We ran HSE06 on a Ca(Sr) center in ferroelectric SrBi2Ta2O9 and found that its distance from the Ca atom to its nearest neighbour, O (charge 0) is 2.46 Å and its displacement of the Ca atom from the lattice site (charge 0) is 0.11 Å. We ran r2SCAN on a Ca(Si) center in ZrSiO4 in I41/amd, No. 141 (remark: this charge state isn't settled) and found that its distance from the Ca atom to its nearest neighbour, O (charge +4) is 2.22 Å, its displacement of the Ca atom from the lattice site (charge +4) is 1.69 Å, its distance from the Ca atom to its nearest neighbour, O (charge +3) is 2.11 Å, its displacement of the Ca atom from the lattice site (charge +3) is 1.43 Å, its distance from the Ca atom to its nearest neighbour, O (charge +2) is 2.05 Å and its displacement of the Ca atom from the lattice site (charge +2) is 1.55 Å.